DFT results

| Compound | Symmetry | Functional | Remark | Energy of mixing from Li2O and Ag2O in the Fm-3m structure [meV/atom] |
|---|---|---|---|---|
| Li7AgO4 | P-43m | RPA@r2SCAN | doubtful: the cell and its end members may not have kept one structure | 96.67 |